First-principles data

formula & symmetry & method & volume per atom [A^3/atom] \\
\hline
ScPb2PTe6 & No. 225 & PET-MAD-S 1.6 (machine-learned potential) & 32.3 \\